DFT results

According to PET-OMAD-S (machine-learned potential), trigonal MoTiZr [P3m1] has a ΔE_f of 0.00 eV per atom. At the PBEsol level, rhombohedral Co2CuIn6Pd3 [R-3] shows a ΔE_f of -0.09 eV per atom. According to vdW-DF2, trigonal C3SiTaTi [P3m1] has a ΔE_f of -0.19 eV per atom. According to PBEsol, trigonal Cd3MgS4 [P3m1] has a ΔE_f of -0.82 eV per atom. According to optB88-vdW, tetragonal AgGaS2 has a ΔE_f of -0.65 eV per atom. Experiment gives it a formation enthalpy of -302.8 kJ/mol (298 K, EMF). According to PET-OMAD-S (machine-learned potential), monoclinic Al2As4Ba2Ca [C2/m] has a ΔE_f of -0.96 eV per atom. At the AM05 level, tetragonal CuSiV2 [P4/mmm] shows a ΔE_f of -0.32 eV per atom. According to MACE-MPA-0 (machine-learned potential), SrIrNiP2 [I-4m2] has a ΔE_f of -0.78 eV per atom.